## Pd5Ti2 (P-1)
DFT-HSE06 results
density of states within about 0.4 eV of the Fermi level: 0.502 states/eV per atom

## Ir6CrTi (P-6m2), substitutional gold impurity at the iridium site (site 2 of 2), 1 in 18
v2-sregTM results
density of states within about 0.4 eV of the Fermi level: 0.633 states/eV per atom

## anti-ThCr2Si2-type BiLa2O2, substitutional sulfur impurity at the oxygen site, 1 in 10
optB88-vdW results
density of states within about 0.4 eV of the Fermi level: 0.195 states/eV per atom

## Ir3B2 (Fdd2)
DFT-HSE06 results
density of states within about 0.4 eV of the Fermi level: 0.367 states/eV per atom

## HgSnBi2 (Fm-3m), Ga substituting for Sn, 1 in 8
DFT-HSE06 results
density of states within about 0.4 eV of the Fermi level: 0.548 states/eV per atom

## TiCr3CuTe8 (R3m)
DFT-PBEsol results
density of states within about 0.4 eV of the Fermi level: 0.426 states/eV per atom
spin polarisation near the Fermi level: 33.96 %
largest spin moment on one atom: 2.791 μB
energy of mixing from Ti4CuTe8 and Cr4CuTe8 in the F-43m structure: 1.206 meV/atom

## alpha-Pd3Nb, substitutional germanium impurity at the niobium site, 1 in 9
HSE12s results
density of states within about 0.4 eV of the Fermi level: 0.357 states/eV per atom

## ZrIBr2 (Cmcm)
vdW-DF-cx results
remark: doubtful: the cells may differ in a second way, such as a distortion that only some of them made, so their differences needn't come from the stated change
density of states within about 0.4 eV of the Fermi level: 0.709 states/eV per atom

## C15 Cr2Nb (Fd-3m), substitutional lead impurity at the chromium site, 1 in 16
r²SCAN-L results
density of states within about 0.4 eV of the Fermi level: 1.002 states/eV per atom

## Nb2Rh3Ni3 (Pmmm)
r²SCAN+rVV10 results
density of states within about 0.4 eV of the Fermi level: 0.596 states/eV per atom

## In3Te2S2 (P-1)
TM results
density of states within about 0.4 eV of the Fermi level: 0.251 states/eV per atom

## Sr3NiAl3Ge2 (P31m), neutral Al interstitial, 27-atom cell
rev-vdW-DF2 results
density of states within about 0.4 eV of the Fermi level: 0.344 states/eV per atom

## TiW2NbSe8 (P-6m2), neutral W vacancy, 36-atom cell
r²SCAN+rVV10 results
density of states within about 0.4 eV of the Fermi level: 0.518 states/eV per atom

## AgNiRu2 (Cmmm), substitutional indium impurity at the silver site, 1 in 9
DFT-r2SCAN results
density of states within about 0.4 eV of the Fermi level: 1.353 states/eV per atom

## Al2CuNi3 (Cmmm)
DFT-HSE06 results
density of states within about 0.4 eV of the Fermi level: 0.299 states/eV per atom

## SnCu7 (Fm-3m), substitutional antimony impurity at the tin site, 1 in 4
DFT-r2SCAN results
density of states within about 0.4 eV of the Fermi level: 0.292 states/eV per atom